Calculated properties

| Formula | Space group | System | Theory | Remark | Huang–Rhys factor on the q = 0 potential energy surface, starting from the q = +1 structure |
|---|---|---|---|---|---|
| HfZrO4 | Pc | interstitial N, net spin 0 μB at charge +1 and 1 μB at charge 0 | r2SCAN | one vibration describes it poorly; from an extrapolated curve; such values missed their lab check | 110 |